Computed values

PBEsol gives a lead dopant on a silver site (site 1 of 3) in monoclinic Pd2Ag5 (space group C2/m) (1 in every 20 substituted) a ΔE_sub of 0.00 eV.

When Ni2Si (Pnma) is measured, the work function is 4.94 eV. LDA predicts that the (100) surface of Ni2Si (space group P4/nmm) (5.1 Å film) has a work function φ of 4.97 eV.